crystal	space group	case	method	remark	result
monoclinic ZnTi₂GeS₆	Pm	-	r2SCAN+rVV10	-	crystallographic density D_x 3.53 g/cm^3; decomposition energy (negative if stable) 24 meV per atom; energy of cohesion 4.55 eV atom⁻¹; total DOS at the Fermi energy 0.11 per eV per atom
triclinic Sr₃HfO₅	P-1	-	DFT (r2SCAN)	-	volume per atom 15.9 Å³ per atom
tetragonal SrRu₂O₄	P4/mmm	-	DFT (r2SCAN)	-	magnetization M 0.00 Bohr magnetons per atom
trigonal Mn₂Ru₂RhSn	P-3m1	-	DFT (r2SCAN)	-	crystallographic density D_x 10.11 g/cm^3; decomposition energy (negative if stable) 40 meV per atom; energy of cohesion 4.90 eV atom⁻¹; total DOS at the Fermi energy 0.69 per eV per atom
cubic Cu₂BeO₄	Fd-3m	-	the RPA on the rivals' mixture (on r2SCAN's orbitals)	-	E_RPA(compound) − E_RPA(competing phases) 134 meV per atom
AlV2O4	I41/amd	-	r2SCAN+U	-	decomposition energy (negative if stable) -47 meV per atom
Y3O3TeCl	P4mm	-	r2SCAN+rVV10	-	crystallographic density D_x 5.25 g/cm^3; decomposition energy (negative if stable) 146 meV per atom; energy of cohesion 6.41 eV atom⁻¹; total DOS at the Fermi energy 0.12 per eV per atom
tetragonal TaVPt₆	P4/mmm	-	DFT (r2SCAN)	-	shear modulus 116 GPa; tensile modulus 304 GPa
monoclinic Mn₄Ge	C2/m	-	DFT (r2SCAN)	-	volume per atom 15.1 Å³ per atom
Cu3Os4O12	Im-3	-	r2SCAN+U	-	shear modulus 99 GPa; tensile modulus 262 GPa
orthorhombic CoAlB₄	Pbam	-	DFT (r2SCAN)	-	ΔE_f 0.00 eV atom⁻¹
orthorhombic YVCo₃	Pmmn	-	DFT (r2SCAN)	the magnetic order is undecided	site magnetic moment (max.) 2.01 μB; volume magnetization μ_0M 0.00 T; absolute DOS spin polarization at E_F 0.00 %; min(E_non-FM) − E_FM -10 meV per magnetic atom
hexagonal Zr₂Re₃Os	P6₃/mmc	-	DFT (r2SCAN)	-	magnetization M 0.00 Bohr magnetons per atom
triclinic SiTe₃	P-1	ISPIN = 1	r2SCAN+rVV10	-	ΔE_f 0.00 eV atom⁻¹
trigonal AlSn₃Sb₃	P-3m1	-	r2SCAN+rVV10	-	volume per atom 30.1 Å³ per atom
hexagonal K₃DyF₆	P6₃/mmc	-	DFT (r2SCAN)	-	crystallographic density D_x 3.03 g/cm^3; decomposition energy (negative if stable) 219 meV per atom